First-principles data

Calculations on Ga2Al3NP4 [Cm] (-1.5% biaxial strain in the (100) plane) with PBEsol yield a d_max from N to its first coordination shell of 2.036 Å and a lattice strain Δd/d_0 of the (100) planes of 1.089 %.